Within GGA-PBEsol, InAlSb<sub>2</sub> [P-4m2, #115] (uniaxial [100] strain of -0.5%) is found to have a lattice parameter c of 6.349 Å, a crystallographic density D<sub>x</sub> of 5.037 g/cm3, a mean NN distance of 2.714 Å, a shortest Al nearest-neighbour distance of 2.683 Å, a longest Al–neighbour distance in the first coordination sphere of 2.687 Å and a mean ε<sub>trans</sub> of 0.138 %.
Na2Nb2O3S3 [R3] was studied in r2SCAN meta-GGA (remark: doubtful), where its electron effective mass equals 0.97 m_e.
thortveitite-type In<sub>2</sub>Si<sub>2</sub>O<sub>7</sub> was studied in GW (G0W0@PBEsol), where its calculated bandgap equals 5.00 eV.
Within optB88-vdW, B2 ScAl [Pm-3m, #221] is found to have a density of states N(E) averaged over approximately E<sub>F</sub> ± 0.2 eV of 0.423 states/eV per atom and a Fermi-surface average of v<sub>F</sub> of 4.383 10⁵ m/s.
Fe<sub>5</sub>Pt<sub>3</sub>Ni<sub>2</sub> [P4/mmm, #123] was studied in GGA-PBE, where its density of states N(E) averaged over approximately E<sub>F</sub> ± 0.2 eV equals 0.672 states/eV per atom, its spin polarization near E<sub>F</sub> equals -49.85 % and its largest on-site spin moment equals 2.898 μB.
Within HSE06 hybrid DFT, HfSnO4 [Cmmm] is found to have a calculated smallest valence-to-conduction band gap at the same k-point of 4.090 eV.
VTaC<sub>2</sub> [P4/mmm, #123] was studied in GGA-PBE, where its density of states N(E) averaged over approximately E<sub>F</sub> ± 0.2 eV equals 0.511 states/eV per atom, its Fermi-surface average of v<sub>F</sub> equals 5.123 10⁵ m/s, its G<sub>H</sub> equals 214.1 GPa, its Young's modulus E in the Hill approximation equals 521.5 GPa, its elastic tensor component C<sub>11</sub> equals 587.8 GPa and its elastic tensor component C<sub>12</sub> equals 220.3 GPa.
Within MACE-MPA-0 (machine-learned potential), TaNb [P4/nmm, #129] is found to have an elastic tensor component C<sub>11</sub> of 232.9 GPa, an elastic tensor component C<sub>12</sub> of 149.8 GPa, an elastic tensor component C<sub>13</sub> of 152.5 GPa, an elastic tensor component C<sub>33</sub> of 240.0 GPa and an elastic tensor component C<sub>44</sub> of -3.34 GPa.